Computed values

[HSE06 ΔSCF on r2SCAN+rVV10 geometries] hydroxylated α-Al2O3(0001) termination with 15.3 μ-OH/nm², Al atom (in CH3Al; bonded to C, and to 3 O of the surface) of the adsorbed product of the step O-H* + O-AlMe2* → (O)2AlMe* + CH4 (earlier: AlMe3 monomer binds at O-H and loses Me as CH4), adsorption density 0.73 nm⁻² (remark: its lab check passed, but had no case like this; the product may have lower forms): Al 2p3/2 binding energy shift relative to the substrate peak = -0.23 eV